crystal; space group; theory; result
BaSr3Zn2; C2/m; DFT (r2SCAN); "average QTAIM atomic volume of Ba 42.2 Å³; average QTAIM atomic volume of Sr 41.8 Å³; average QTAIM atomic volume of Zn 44.1 Å³"
BaSr4Fe5O15; Cmmm; r2SCAN+U; "Ba-site V_zz -3.13 ×10²¹ V/m²; Ba quadrupolar asymmetry parameter η_Q 0.44; abs(C_Q) for Ba 17.9 MHz; position of the highest-frequency peak in the barium NQR spectrum 9.23 MHz"